According to HISS, ZnMnO2 (space group P-4m2, tetragonal) has a highest zone-centre vibration of the computed cell of 555.1 cm⁻¹, a largest spin moment on one atom of 4.297 μB and an energy of mixing from ZnO and MnO in the F-43m structure of -7.229 meV/atom. At the DFT-LDA level, Pt2Mo5Ti (space group P-4m2, tetragonal) (remark: doubtful: it includes the strain energy of another functional's geometry) shows a formation energy of -0.2 eV per atom. At the PET-MAD-S 1.6 (machine-learned potential) level, Cd4SnSe5 (space group I-4, tetragonal) (+3% biaxial strain in the (001) plane) shows a volume of 31 Å³ per atom. At the PET-MAD-S 1.6 (machine-learned potential) level, Ga6InSb7 (space group I-4m2, tetragonal) shows a formation energy of -0.2 eV per atom. According to WC, AgZn3 (space group P-6m2, hexagonal) (on the lattice of Au3Ag) (remark: doubtful) has a density of states within about 0.2 eV of the Fermi level of 0.331 states/eV per atom and a mean Fermi velocity of 9.657 10⁵ m/s. According to vdW-DF3-opt2, AlZn2SrGe (space group Fmm2, orthorhombic) has a volume of 20 Å³ per atom. According to DFT (PBEsol), In6AlAs7 (space group R3m) has a bulk modulus of 57 GPa. According to M06-2X, ZnO has a calculated band gap of 6.0 eV. As measured, ZnO (P63mc) has a band gap of 3.35 eV (wurtzite, 300 K, direct). According to DFT (PBEsol), Au3Al2GaSe6 (space group C2/m) has a formation energy of -0.4 eV per atom. According to DFT-LDA, AuLa2Ge (space group Fm-3m, cubic) has a volume of 25 Å³ per atom. According to HSE06 hybrid DFT, ReV3Ta2 (space group R-3m, rhombohedral) has a density of states within about 0.2 eV of the Fermi level of 0.320 states/eV per atom, a shear modulus (Hill average) of 113.2 GPa, a Young's modulus (Hill average) of 295.5 GPa, an elastic constant C11 of 386.9 GPa, an elastic constant C12 of 176.1 GPa and an elastic constant C13 of 185.3 GPa. At the HSE06+D3 level, InBrI2 (space group P-1) shows a calculated band gap of 3.1 eV. At the BLYP level, CoTaO3 (space group R-3) (on the lattice of CoVO3) shows a magnetic moment of 0.4 μB per atom. At the r2SCAN meta-GGA level, Fr2AuScBr2Cl4 (space group I4/mmm) shows a density of 4.966 g/cm³, a mean distance to the nearest neighbour of 2.732 Å, a lattice constant a of 7.978 Å, a lattice constant c of 10.40 Å and a mean distance from the Au site to its 6 nearest neighbours of 2.943 Å. At the DFT (PBEsol) level, MoSi2-type AlCr2 shows a formation energy of -0.1 eV per atom. Measurements on it find a formation enthalpy of -32.7 kJ/mol, or -0.113 eV/atom (C11). At the DFT (PBEsol) level, BeCd2S2Se (space group Imm2) shows a transverse speed of sound in a polycrystal of 2.233 km/s and an elastic Debye temperature of 267.0 K.